| formula | case | method | remark | result |
|---|---|---|---|---|
| reaction Ta(NH3)Cp(CO)* → Ta(NH2)Cp(CO)* + H* on N-terminated ε-TaN(10-11) | - | harmonic transition-state theory on rev-vdW-DF2 | this method missed its lab check on barriers; the barrier may be too low, as DFT didn't follow the whole path | log10 of the forward rate constant in s⁻¹ (200 °C) 4.1 |
| the reaction Ni(acac)2* → Ni(CH3C(O)CHC(CH2)O)(acac)* + H* on Ni/Si-terminated NiSi(111) precovered with 3.9 I per nm² | 1.54 nm² cell, acac: acetylacetonate | harmonic transition-state theory on RPBE//rev-vdW-DF2 | may be too fast, as any rise to the separated fragments isn't counted; the reactant is unbound in this method, so this means little | log10 of the forward rate constant in s⁻¹ (200 °C) -1.4; log10 of the forward rate constant in s⁻¹ (300 °C) 1.2; log10 of the forward rate constant in s⁻¹ (400 °C) 3.1 |
| Si<sub>2</sub>Cl<sub>6</sub>* dissociation into SiCl<sub>2</sub>SiCl<sub>3</sub>* and Cl* on Si-terminated Mo<sub>3</sub>Si(110) with 5.9 preadsorbed Br atoms per nm² | supercell area of 1.35 nm² | harmonic transition-state theory on optB88-vdW//rev-vdW-DF2 | the same calculation in rev-vdW-DF2 missed its lab check on clean surfaces' barriers; DFT didn't follow the whole path; may be too fast, as any rise to the separated fragments isn't counted | log10 of the forward rate constant in s⁻¹ (200 °C) -1.0; log10 of the forward rate constant in s⁻¹ (300 °C) 1.3; log10 of the forward rate constant in s⁻¹ (400 °C) 2.9; log10 of the reaction probability per collision from the gas (300 °C, if the layer doesn't block it) -11.1 |
| decomposition of adsorbed Ir(CH<sub>2</sub>CHCH<sub>2</sub>)(CO)<sub>3</sub> to adsorbed Ir(CO)<sub>3</sub> and adsorbed CH<sub>2</sub>CHCH<sub>2</sub> on Ir(111) with 7.4 preadsorbed O atoms per nm² | supercell area of 1.61 nm² | harmonic transition-state theory on RPBE//rev-vdW-DF2 | a ligand is bound by another atom than usual; an adsorbed state may be short-lived; the barrier may be far too high, as the path may not begin at the reactant's lowest pose; a lower path, on which other bonds change too, may exist; may be too fast, as any rise to the separated fragments isn't counted | log10 of the forward rate constant in s⁻¹ (200 °C) -9.7; log10 of the forward rate constant in s⁻¹ (300 °C) -5.8; log10 of the forward rate constant in s⁻¹ (400 °C) -3.2 |
| reaction Ti(N(CH3)2)2Cl2* → Ti(N(CH3)2)2Cl* + Cl* on Al-terminated γ-TiAl(110) precovered with 6.6 H per nm² | supercell area of 1.37 nm² | harmonic transition-state theory on rev-vdW-DF2 | this method missed its lab check on clean surfaces' barriers; the layer rearranges into a lower form than its reference; counts from the reactant's rearranged layer; may be too fast, as any rise to the separated fragments isn't counted | log10 of the forward rate constant in s⁻¹ (200 °C) 7.5; log10 of the forward rate constant in s⁻¹ (300 °C) 8.5; log10 of the forward rate constant in s⁻¹ (400 °C) 9.3 |
| ZrHF<sub>3</sub>* + H* → ZrF<sub>3</sub>* + H<sub>2</sub>* step on Al-terminated ZrAl<sub>3</sub>(110) with the D0₂₃ structure | - | harmonic transition-state theory on r2SCAN+rVV10//rev-vdW-DF2 | the same calculation in rev-vdW-DF2 missed its lab check on barriers; the saddle is mainly another motion than the bond's breaking | log10 of the forward rate constant in s⁻¹ (200 °C, per site at unit coverages) -1.3; log10 of the forward rate constant in s⁻¹ (300 °C, per site at unit coverages) 1.6; log10 of the forward rate constant in s⁻¹ (400 °C, per site at unit coverages) 3.6; log10 of the backward rate constant in s⁻¹ (300 °C, per site at unit coverages) 7.8 |
| cleavage of the ring–SiH<sub>3</sub> bond in cyclo[C(CH<sub>3</sub>)(SiH<sub>3</sub>)CHCHCHCH]*, giving (MeCp)* and SiH<sub>3</sub>*, on the (210) face of HfSi terminated by Si (axes b < c < a) | - | harmonic transition-state theory on RPBE//rev-vdW-DF2 | - | log10 of the forward rate constant in s⁻¹ (200 °C) 9.8; log10 of the forward rate constant in s⁻¹ (300 °C) 10.5; log10 of the forward rate constant in s⁻¹ (400 °C) 10.9; log10 of the backward rate constant in s⁻¹ (300 °C, per site at unit coverages) 3.8; log10 of the reaction probability per collision from the gas (300 °C) -3.4 |
| elementary step SiF<sub>3</sub>N(CH<sub>3</sub>)<sub>2</sub>* → N(CH<sub>3</sub>)<sub>2</sub>* + SiF<sub>3</sub>* on CoSi<sub>2</sub>(110) with mixed Co/Si termination | - | harmonic transition-state theory on RPBE//rev-vdW-DF2 | a lower path, on which other bonds change too, may exist; the reactant is unbound in this method, so this means little | log10 of the forward rate constant in s⁻¹ (200 °C) 2.4; log10 of the forward rate constant in s⁻¹ (300 °C) 4.1; log10 of the forward rate constant in s⁻¹ (400 °C) 5.3 |